Calculated properties

We ran r²SCAN+rVV10 on the band of the O-H stretch of weakly hydrogen-bonded OH bonded to Si (one mode per cell) at the reacting site after the step O-H* + Hf(MeCp)2Me(OMe) → O-Hf(MeCp)Me(OMe)* + MeCpH on (101) surface of α-cristobalite SiO$_{2}$ with 4.9 Q³ silanols/nm² (1.6 nm² cell) (remark: such values missed their lab check in r2SCAN+rVV10; the product may have lower forms) and found that its harmonic wavenumber is 3736 cm-1 and its harmonic wavenumber with D in place of H is 2722 cm-1.